Task: estimate the ωB97M-V//ωB97X-D3(BJ) result for the dissociative attachment process e + SiH2(PH3) → H⁻ + SiH(PH3) in the gas phase (remark: not checked against measurements).
Answer: minimum energy thermochemically required for the reaction at 0 K 2.48 eV

Task: estimate the r2SCAN+rVV10 result for HCOOH adsorbed on a-Si3N4 with 4.3 NH2/nm² and 4.3 NH/nm² (surface cell area 1.16 nm²) (remark: one patch of a glass that a learned potential made; the slab has a lower form).
Answer: minimum interatomic distance between H of the adsorbed molecule and N of the substrate surface 1.51 angstrom, minimum interatomic distance between O of the adsorbed molecule and H of the substrate surface 1.86 angstrom, adsorption-induced elongation of the molecule's longest-stretched O-H bond 10 % and sum of the Bader net atomic charges over the adsorbed molecule -0.11 e

Q: What does transition-state theory on r2SCAN+rVV10 give for the reaction Hf(NEtMe)4 → HfC12H32N4(H)* (in which the surface's O-H bond parts, with what it took from the surface in brackets; Hf(NEtMe)4 = tetrakis(ethylmethylamido)hafnium) at a full inhibitor layer of aniline (bound by aniline + OH* → C6H6N* + H2O; 4.2 per nm²), less one molecule per cell, on amorphous HfO2 with 6.7 OH per nm² (1.19 nm² cell, gas at 10 Pa) (remark: not checked against measurements; crowded by its periodic images; one patch of a glass that a learned potential made; with estimated vibrations)?
A: The activation energy for reaction out of the adsorbed state from the Arrhenius equation at 250 °C is 0.10 eV, the log10(ν / s⁻¹) of the reaction out of the adsorbed state at 250 °C is 11.1, the log10[k(250 °C)/s⁻¹] for the adsorbed precursor state reacting is 10.1 and the log₁₀ of the forward reaction rate per surface site (s⁻¹) at 250 °C, back reaction ignored is 2.0.

Task: estimate the HSE06 result for a Si dangling bond (backed by two Si and one O) with added NH2 near the interface of HfO2 on Si(001) (depth 0.5 Å in the Si, upper (001) face against HfO2, interface 1) (remark: one site in one model; the site was built around H, so may be tight; a lower structure may be missing; not checked against measurements).
Answer: Eb (positive if bound) relative to an isolated NH2 radical at fixed charge 0 3.97 eV, binding energy (positive if bound) relative to a free NH2 radical (Fermi level at the VBM of Si) 3.68 eV, binding energy (positive if bound) relative to a free NH2 radical (Fermi level at mid-gap of Si) 3.97 eV and binding energy (positive if bound) relative to a free NH2 radical (Fermi level at the CBM of Si) 3.87 eV

Task: estimate the r2SCAN+rVV10 result for a Cl atom (bonded to 3 Ir of the surface) of reacted Si2Cl6 (split into Cl2Si (on Ir), Cl3Si (on Ir) and Cl (on Ir)) on clean (111) surface of iridium (adsorption density 0.98 nm⁻²) (remark: other products may be lower).
Answer: shortest Cl(adsorbate)–Ir(surface) bond length 2.45 angstrom, longest Cl–Ir bond length to the surface 2.53 angstrom and height above the topmost non-hydrogen atom of the adsorbate-free surface 1.9 angstrom

Q: What does HSE06 on r2SCAN geometries give for an O atom (bonded to 2 In and 1 Ga at 1.91 to 2.09 Å) in amorphous In-Ga mixed oxide with a molar In-to-Ga ratio of 1:5 (defect-free, melt-quenched sample 2) (remark: such values missed their lab check; a learned potential made the glass)?
A: The nuclear quadrupole coupling constant C_Q of ¹⁷O is 5.62 MHz.

Task: estimate the LDA result for the RP-type layered perovskite Sr4Ti3O10 ((001) film clamped to the lattice of SrMoO3, space group Aea2) (remark: not checked against measurements).
Answer: energy of the strained cell relative to the stress-free cell 120.5 meV per formula unit, in-plane stress (σxx + σyy)/2 (tensile positive) 4.7 GPa and biaxial misfit strain (+ tensile, − compressive) 1.82 %

Task: estimate the HSE06 on r2SCAN geometries result for one Bi interstitial in carbon-doped oxide (SiCOH) with one in four bridges being CH2 (lowest-energy site per supercell, averaged over supercells) (remark: not checked against measurements; the glass is a bond-switching model).
Answer: (+2/+1) double donor level above the valence band 1.01 eV, (+1/0) donor level above the valence band 2.48 eV and (0/−1) acceptor level above the valence band 4.91 eV